Calculated properties

crystal; symmetry; case; method; remark; result
tetragonal Sn2Rb2H5Br; P4/mmm; -; r2SCAN meta-GGA; doubtful; near-Fermi-level density of states (DOS, window half-width ≈ 0.2 eV) 0.062 states/eV per atom
orthorhombic TiAlHf2C4; Pmmm; uniaxial strain ∥ [100]: +1%, transverse dimensions constant; BLYP; -; near-Fermi-level density of states (DOS, window half-width ≈ 0.2 eV) 0.334 states/eV per atom
trigonal SnCdCu2O4; P-3m1; +1.5% (0001) biaxial strain, out-of-plane dimension fixed; DFT-LDA; doubtful: the average over energy may be far from the value at the Fermi level itself, and can even change the other way; near-Fermi-level density of states (DOS, window half-width ≈ 0.2 eV) 0.492 states/eV per atom
AlV2C MAX phase; P6_3/mmc; -1% isotropic strain within the (0001) plane; DFT (PBEsol); -; "near-Fermi-level density of states (DOS, window half-width ≈ 0.2 eV) 0.546 states/eV per atom; energy difference ΔE with respect to the unstrained lattice 3.250 meV/atom; avg. in-plane stress (+ = tension) -3.831 GPa"
tetragonal Cu4NaS3; P4/mmm; -; DFT (PBE); -; near-Fermi-level density of states (DOS, window half-width ≈ 0.2 eV) 0.428 states/eV per atom
monoclinic VInS2Se2; Cm; +2.25% [001] uniaxial strain; PBE+D3(BJ); -; "near-Fermi-level density of states (DOS, window half-width ≈ 0.2 eV) 0.264 states/eV per atom; near-EF spin polarization 76.25 %; maximum atom-resolved spin moment 1.718 μ_B; energy difference ΔE with respect to the unstrained lattice 2.251 meV/atom; uniaxial normal stress (compression negative) 1.535 GPa"
hexagonal MoZrN2; P-6m2; -; DFT (PBEsol); -; "near-Fermi-level density of states (DOS, window half-width ≈ 0.2 eV) 0.407 states/eV per atom; mean Fermi velocity ⟨vF⟩ 4.615 10⁵ m/s"
tetragonal ordered Al0.5In0.5; P4/mmm; uniaxial strain ∥ [001]: +4.5%, transverse dimensions constant; DFT (PBE); -; "near-Fermi-level density of states (DOS, window half-width ≈ 0.2 eV) 0.479 states/eV per atom; mean Fermi velocity ⟨vF⟩ 13.47 10⁵ m/s; uniaxial normal stress (compression negative) 3.083 GPa"
tetragonal Ni4Fe3Mn; I4/mmm; +1.5% [001] uniaxial strain; DFT (PBE); -; "near-Fermi-level density of states (DOS, window half-width ≈ 0.2 eV) 0.939 states/eV per atom; near-EF spin polarization -18.15 %; maximum atom-resolved spin moment 2.882 μ_B; energy difference ΔE with respect to the unstrained lattice 1.233 meV/atom; uniaxial normal stress (compression negative) 1.779 GPa"
CsCl-type AuLu; -; in the unit cell of YAu; AM05; -; "near-Fermi-level density of states (DOS, window half-width ≈ 0.2 eV) 0.493 states/eV per atom; mean Fermi velocity ⟨vF⟩ 7.026 10⁵ m/s; arithmetic mean of the Voigt and Reuss shear moduli 41.49 GPa; isotropic Young's modulus in the Voigt–Reuss–Hill (VRH) scheme 107.9 GPa; elastic tensor component C11 138.8 GPa; elastic tensor component C12 66.03 GPa"
monoclinic ordered W0.5Mo0.5Si2; C2/m; -; DFT (PBE); -; near-Fermi-level density of states (DOS, window half-width ≈ 0.2 eV) 0.084 states/eV per atom
Si5Ge3Sn2; R3m; -; optB86b-vdW; -; near-Fermi-level density of states (DOS, window half-width ≈ 0.2 eV) 0.040 states/eV per atom
L11 CuNi; -; -; WC; doubtful; "near-Fermi-level density of states (DOS, window half-width ≈ 0.2 eV) 0.845 states/eV per atom; near-EF spin polarization -22.15 %; maximum atom-resolved spin moment 0.179 μ_B"
monoclinic MoNb2ZrN4; Cm; -; r2SCAN meta-GGA; -; near-Fermi-level density of states (DOS, window half-width ≈ 0.2 eV) 0.298 states/eV per atom
orthorhombic NbTa2Si6; C222; -; revPBE; -; near-Fermi-level density of states (DOS, window half-width ≈ 0.2 eV) 0.371 states/eV per atom
orthorhombic VTiN2; Pmm2; -; LDA (VWN); -; "near-Fermi-level density of states (DOS, window half-width ≈ 0.2 eV) 0.791 states/eV per atom; mean Fermi velocity ⟨vF⟩ 2.134 10⁵ m/s"
FeB-type TiSi; Pnma; uniaxial strain ∥ [001]: +3%, transverse dimensions constant; DFT (PBE); -; "near-Fermi-level density of states (DOS, window half-width ≈ 0.2 eV) 0.349 states/eV per atom; energy difference ΔE with respect to the unstrained lattice 12.05 meV/atom; uniaxial normal stress (compression negative) 8.213 GPa"
CoNiSn2; Pnnm; -; PW91; -; near-Fermi-level density of states (DOS, window half-width ≈ 0.2 eV) 0.640 states/eV per atom
trigonal Ge3C; P3m1; -; TPSS; -; near-Fermi-level density of states (DOS, window half-width ≈ 0.2 eV) 0.274 states/eV per atom
trigonal NbWTa; P3m1; -; r2SCAN meta-GGA; -; "near-Fermi-level density of states (DOS, window half-width ≈ 0.2 eV) 0.891 states/eV per atom; mean Fermi velocity ⟨vF⟩ 5.380 10⁵ m/s"
Mo; P63/mmc; -; MS2; -; "near-Fermi-level density of states (DOS, window half-width ≈ 0.2 eV) 1.210 states/eV per atom; mean Fermi velocity ⟨vF⟩ 5.365 10⁵ m/s"
orthorhombic WVCN; Pmm2; -; DFT (PBEsol); -; near-Fermi-level density of states (DOS, window half-width ≈ 0.2 eV) 0.140 states/eV per atom
monoclinic NbFeSe4; P2/m; -; DFT (PBEsol); -; "near-Fermi-level density of states (DOS, window half-width ≈ 0.2 eV) 0.653 states/eV per atom; maximum atom-resolved spin moment 0.001 μ_B"
orthorhombic Cu3Co; Cmmm; uniaxial strain ∥ [100]: +3%, transverse dimensions constant; DFT (PBEsol); -; "near-Fermi-level density of states (DOS, window half-width ≈ 0.2 eV) 0.707 states/eV per atom; mean Fermi velocity ⟨vF⟩ 3.347 10⁵ m/s; near-EF spin polarization -51.49 %; maximum atom-resolved spin moment 1.390 μ_B; energy difference ΔE with respect to the unstrained lattice 7.007 meV/atom; uniaxial normal stress (compression negative) 7.665 GPa"